scalar-relativistic r2SCAN run on cadmium–iridium neutral-atom pair in isolation, lowest state found, φ defined by V(r) = (Z_1Z_2e²/4πε_0r)φ(r) (remark: not checked against measurements) finished: screening function χ at an internuclear separation of 0.9 Å = 0.00761, screening function χ at an internuclear separation of 1 Å = 0.00529
r2SCAN run on indium gallium zinc oxide [P2/m], silicon–vacancy defect pair (Si_{Ga}–V_{Ga}), Ga and Zn ordered in rows, charge -2, C1 symmetry, local vibrational mode: the 3rd highest of 4, mostly of atoms other than the defect's Si (remark: its lab check passed, but had no case like this) finished: vibrational frequency in the harmonic approximation = 815 cm⁻¹, ω_harm (defect ²⁸Si → ³⁰Si) = 813 cm⁻¹
ωB97M-V//r2SCAN+rVV10 run on amorphous Al2O3 with 7.2 OH per nm², reaction O-H* + Ru(chd)(CO)3 → O-Ru(CO)3(chd·H)* (Ru(chd)(CO)3 = tricarbonyl(1,3-cyclohexadiene)ruthenium), 1.11 nm² cell (remark: r2SCAN+rVV10 missed its lab check on barriers; a lower path may exist; one patch of a glass that a learned potential made; the slab has a lower form) finished: activation energy Ea referenced to the adsorbed state = 1.96 eV, ETS relative to the separated reactants = 1.00 eV
HSE06 + Boltzmann transport with a constant mean free path run on LuNiP [P63/mmc], r2SCAN structure (remark: the same calculation in r2SCAN missed its lab check) finished: apparent carrier density 1/(e·abs(⟨RH⟩)) at 295 K = 5.30 ×10²² cm⁻³, carrier Hall mobility normalised to a mean free path of 1 nm at 295 K = 0.637 cm² V⁻¹ s⁻¹
r2SCAN-D4//ωB97X-D3(BJ) run on gas-phase dissociative ionization e⁻ + La(OMe) → La + OCH3⁺ (rearranged) + 2 e⁻ (remark: not checked against measurements; an atom's spin-orbit lowering may be too small) finished: 0 K thermochemical threshold energy = 12.10 eV
r2SCAN+rVV10 run on B3-type GaN with La at 25% cation-site occupancy, cell and ions relaxed to zero stress, single Ga₃₆La₁₂N₄₈ SQS cell (remark: not checked against measurements; sensitive to the k-mesh or electronic state) finished: total energy relative to the wurtzite structure = 72.9 meV per formula unit
r2SCAN run on C [Fd-3m], inclusion of four hexagonally stacked layers on (111), both faces together, repeated every 51 Å (remark: not checked against measurements; a shift away from the gap comes only from the repetition) finished: calculated bandgap narrowing = 0.075 eV, valence band maximum relative to that of the perfect crystal = 0.113 eV, CBM shift relative to the perfect crystal = 0.038 eV
ωB97M-V without VV10//ωB97X-D3(BJ) run on gaseous RhH(PF3)3, name: hydridotris(trifluorophosphine)rhodium finished: μ_tot = 0.17 D
ωB97X-D3(BJ) run on gaseous WCl2Br⁻, quintet, anion of: bromodichlorotungsten finished: highest Hirshfeld spin population among the chlorine atoms = 0.17, Hirshfeld spin population on the Br atom = 0.17
optB88-vdW//rev-vdW-DF2 run on ligand dissociation step Ti(cyclo[CCHCHCHCHCH])(ad) → cyclo[CCHCHCHCHCH](ad) + Ti(ad) on the Al-terminated (110) facet of Al₃Ti (remark: the same calculation in rev-vdW-DF2 missed its lab check; the saddle has no imaginary mode on a rigid slab; the program warned about an electronic state) finished: Ea from the adsorbed reactant = 1.84 eV
LAK + Landauer transport run on C interstitial at the asymmetric Σ27 (1 -4 1)/(-11 -4 5) grain boundary in bcc W (θ = 35.4°), site ranked 11 of 77 by stability with a machine-learned interatomic potential (1 = most stable), 0.78 solute atoms/nm² (remark: the same calculation in r2SCAN missed its lab check on pure metals' clean boundaries) finished: ΔγGB (specific resistance change from the clean GB) = 0.113 fΩ m², RA product = 1.77 fΩ m², mean electron reflection probability for incidence from the (1 -4 1) grain = 57.8 %, mean electron reflection probability for incidence from the (-11 -4 5) grain = 56.2 %, area-normalized Landauer conductance = 0.3222 ×10¹⁵ S/m²
r2SCAN+rVV10 run on perovskite SrTiO3, (001) film at -3% biaxial strain, space group I4cm (remark: not checked against measurements) finished: strain energy E_strain relative to the zero-stress cell = 95.9 meV per formula unit, in-plane stress (σxx + σyy)/2 (tensile positive) = -9.1 GPa
r2SCAN+rVV10 run on polar orthorhombic (Pca21) ZrO2 with Y on 6.25% of the cation sites and compensating vacancies on 1.56% of the O sites, (111) film at +1% biaxial strain, one quasi-random Zr30Y2O63 cell, single domain, axis 1 the long one and 3 along the polarization as counted from fluorite finished: clamped-ion contribution to the piezoelectric constant e33 = 0.60 C m⁻², internal-strain term of e33 = -1.93 C m⁻², elastic constant C33 without internal-strain relaxation = 408 GPa
r2SCAN+rVV10 run on intralayer Si interstitial in free-standing monolayer 2H-MoTe₂ (remark: not checked against measurements) finished: binding energy of the free neutral atom to the sheet (positive if bound) = 3.67 eV
r2SCAN run on amorphous In-Ga oxide (In:Ga = 3:1), metal atom (of those within 4 Å) whose 1s level changes most at interstitial H (charge +1) (remark: such values missed their lab check; a learned potential made the glass; some sites aren't minima in HSE06; some sites include a lasting rearrangement of the glass) finished: mean absolute ⁷¹Ga quadrupolar coupling constant C_Q over 4 sites where that atom is Ga = 16.8 MHz, absolute ⁷¹Ga C_Q (lowest of 4 sites where that metal is Ga) = 12.9 MHz, largest magnitude of the ⁷¹Ga quadrupole coupling constant C_Q over 4 sites where the metal is Ga = 20.2 MHz, 1σ variability of the ⁷¹Ga QCC magnitude (C_Q) among 4 Ga sites = 3.9 MHz
r2SCAN-D4//ωB97X-D3(BJ) run on gas-phase dissociative ionization e⁻ + ZnEt(NHMe) → Zn(NHMe)⁺ + C2H5 + 2 e⁻ (remark: not checked against measurements; a ground state's spin is unsure) finished: 0 K thermochemical threshold energy = 10.39 eV
r2SCAN+rVV10 run on hydrogen-passivated Si(100)-2×1 surface with a single H on every dimer atom, surface Si atom (bonded to 3 Si, and to Ir of the adsorbate; 0.2 Å above the adsorbate-free surface's top heavy atom) beside the adsorbed product of the step Si-H* + Ir(acac)3 → Si-Ir(acac)2* + Hacac, adsorbed at an areal density of 0.85/nm² (remark: the product may have lower forms) finished: length of the shortest silicon–silicon bond = 2.40 angstrom, largest bonded Si–Si distance = 2.44 angstrom, Si(surface)-Ir(adsorbate) bond distance = 2.31 angstrom
LAK with a full core hole on r2SCAN geometries run on amorphous Ga₂O₃, O atom (neighbours Ga at 1.93 Å (which has 4 O), Ga at 1.94 Å (4 O), Ga at 2.07 Å (5 O), Ga at 2.30 Å (5 O)), defect-free, melt-quenched sample 1, broadened by 1 eV, energy scale aligned to the experimental peak of ZnO (remark: not checked against measurements; a learned potential made the glass) finished: O K-edge XANES peak height (absolute cross section, peak 1 of 2) = 1.42 Mb, O K-edge absorption cross section at the 2nd of 2 peaks = 0.92 Mb
r2SCAN run on germanium, substitutional mercury impurity (Hg_{Ge}), total magnetization (μB): 2 for q = 0, 1 for q = -1 (remark: the spin is unsure; less sure for a partly filled level; depends on the cell's size; such values missed their lab check) finished: PL band width W(0 K) for hole capture by the -1 state = 0.04 eV
harmonic transition-state theory on RPBE//rev-vdW-DF2 run on formation of Ti(CH₂)(CH₃)* and an adsorbed hydrogen atom from Ti(CH₃)₂* on silicon-terminated C49-type TiSi₂(021) (Miller indices for a < c < b) (remark: a bond is so stretched that an adsorbate may be little more than its pieces; the barrier may be far too high, as the path may not begin at the reactant's lowest pose) finished: log10 of the rate constant of the forward reaction in s⁻¹ at 200 °C = 5.9, log10 of the rate constant of the forward reaction in s⁻¹ at 300 °C = 7.1, log10 of the rate constant of the forward reaction in s⁻¹ at 400 °C = 8.0
rev-vdW-DF2 run on diffusion of Ru atoms in bulk Ru (remark: the same calculation in r2SCAN missed its lab check) finished: Ru vacancy formation energy = 2.95 eV, self-interstitial formation energy in Ru = 8.62 eV
r2SCAN+rVV10 run on otherwise H-covered 4H-SiC(0001), reaction BH2* → BH* + H* (decomposition of an adsorbed fragment; the group's H moves to a surface Si atom that is two bonds from its site) at two neighbouring top atoms (Si-BH2 and bare Si), 0.98 nm² cell finished: Bader atomic charge Q(Si) of the reacting atom in the transition-state structure = 2.84 e, Bader atomic charge Q(B) of the reacting atom in the transition-state structure = 0.05 e, Bader atomic charge Q(H) of the reacting atom in the transition-state structure = -0.64 e
ωB97X-D3(BJ) run on gaseous MgFCl⁺, doublet, cation of: chlorofluoromagnesium finished: harmonic wave number ν̃ of vibration 1 of 4 in order of increasing energy = 42 cm⁻¹, harmonic wave number ν̃ of vibration 2 of 4 in order of increasing energy = 54 cm⁻¹, harmonic wave number ν̃ of vibration 3 of 4 in order of increasing energy = 251 cm⁻¹, harmonic wave number ν̃ of vibration 4 of 4 in order of increasing energy = 820 cm⁻¹
r2SCAN with spin–orbit coupling run on BiPd [P6₃/mmc] (remark: not checked against measurements) finished: squared Drude plasma frequency (ħω_p)² along a = 37.8 eV², cc component of the squared intraband plasma frequency, (ħω_p,cc)² = 31.4 eV²